DD-PBE0 on HSE06 geometries run on monoclinic hafnia in P21/c, no. 14, V_O-Ti_Hf pair, charge +1, spin 1/2, on the O site with 3 Hf at a mean 2.08 Å, about C1 symmetry, nucleus: Hf with 6 O at 2.00 to 2.21 Å, 3.56 Å from the atom with the most spin finished: net spin on the atom (in its Voronoi cell) = 0.018 electrons
DD-PBE0 on HSE06 geometries run on 3C-silicon carbide, V_Si center, 3C polytype, charge -1, spin 3/2, about Td symmetry, nucleus: Si with 4 C at 1.88 to 1.89 Å, 4.73 Å from the atom with the most spin, mean of 12 alike finished: net spin on the atom (in its Voronoi cell) = -0.001 electrons
DD-PBE0 on HSE06 geometries run on diamond cubic silicon in Fd-3m, no. 227, Ag_Si center, charge -2, spin 1/2, about C1 symmetry, nucleus: Si with 4 Si at 2.36 to 2.37 Å, 3.85 Å from the atom with the most spin finished: net spin on the atom (in its Voronoi cell) = 0.033 electrons
DD-PBE0 on HSE06 geometries run on rutile tin dioxide, C_O center, charge -1, spin 1/2, about C2v symmetry, nucleus: Sn with 5 O at 2.06 to 2.12 Å and 1 C at 2.08 Å, 2.08 Å from the atom with the most spin, mean of 3 alike finished: net spin on the atom (in its Voronoi cell) = 0.002 electrons
PBEsol on HSE06 geometries run on β-silicon nitride in P63/m, no. 176, Cr_Si center, charge 0, spin 1, about Cs symmetry, nucleus: Si with 4 N at 1.73 to 1.74 Å, 2.98 Å from the atom with the most spin finished: net spin on the atom (in its Voronoi cell) = 0.006 electrons
r²SCAN on HSE06 geometries run on alpha-quartz silica, P_Si-As_Si pair, charge +1, spin 1/2, about C1 symmetry, nucleus: Si with 4 O at 1.60 to 1.64 Å, 3.19 Å from the atom with the most spin (remark: this charge is never the stable one) finished: net spin on the atom (in its Voronoi cell) = 0.007 electrons
DD-PBE0 on HSE06 geometries run on diamond-cubic Ge in Fd-3m, vacancy of Ge next to interstitial F, at the measured lattice, charge -2, spin 1/2, about C1 symmetry, nucleus: Ge with 4 Ge at 2.46 to 2.54 Å, 5.61 Å from the atom with the most spin (remark: probably depends on the cell's size; sensitive to the k-mesh) finished: net spin on the atom (in its Voronoi cell) = 0.057 electrons
PBEsol on HSE06 geometries run on m-zirconium dioxide, H_i-F_i pair, charge -1, spin 1/2, about C1 symmetry, nucleus: F with 3 Zr at 2.11 to 2.48 Å and 2 O at 2.26 to 2.27 Å, part of the defect, 3.43 Å from the atom with the most spin (remark: this charge is never the stable one) finished: net spin on the atom (in its Voronoi cell) = 0.004 electrons
HSE06 run on hafnium silicate in I41/amd, no. 141, B_Si center, charge +1, spin 1, about C2v symmetry, nucleus: Hf with 8 O at 2.11 to 2.28 Å, 3.99 Å from the atom with the most spin (remark: a lower, rearranged state exists) finished: net spin on the atom (in its Voronoi cell) = 0.002 electrons, net d spin on the atom (in its PAW sphere) = 0.002 electrons
r²SCAN on HSE06 geometries run on sinoite (disilicon dinitride oxide), V_Si center, charge -1, spin 1/2, about C1 symmetry, nucleus: Si with 1 O at 1.63 Å and 3 N at 1.72 to 1.73 Å, 3.7 Å from the atom with the most spin (remark: this charge is never the stable one) finished: net spin on the atom (in its Voronoi cell) = 0.001 electrons
r²SCAN on HSE06 geometries run on zinc blende Si0.5Ge0.5, H_i-B_Ge pair, an ordered alloy, charge -1, spin 1/2, about C3v symmetry, nucleus: Ge with 4 Si at 2.40 to 2.41 Å, 5.87 Å from the atom with the most spin, mean of 3 alike (remark: this charge is never the stable one; probably depends on the cell's size) finished: net spin on the atom (in its Voronoi cell) = 0.015 electrons
r²SCAN on HSE06 geometries run on wurtzite gallium nitride in P63mc, no. 186, Pt_Ga center, charge 0, spin 3/2, about C3v symmetry, nucleus: Pt with 4 N at 2.09 to 2.10 Å, part of the defect and with the most spin finished: net spin on the atom (in its Voronoi cell) = 1.493 electrons